Simulation summary

Task: estimate the r2SCAN result for filled beta-Mn-type Ni2Mo3N.
Answer: rigidity modulus 152 GPa and Young's modulus (Y) 390 GPa